## MoZrO₄ (1 1 0) surface in I4₁/amd, tetragonal, 7.0 Å film
HISS results
EA: 1.98 eV

## AlInTe₃ (0 1 0) surface in P2₁/c, monoclinic, 16.2 Å film
DFT-HSE06 results
remark: doubtful: the cells may differ in a second way, such as a distortion that only some of them made, so their differences needn't come from the stated change
EA: 4.40 eV

## InScSb₆Se₈Te₄, 2D form
DFT-HSE06 results
remark: doubtful
EA: 4.95 eV

## LiSO₃F in C2/m, monoclinic, 2D form, 1 layer
DFT (LDA) results
EA: 2.11 eV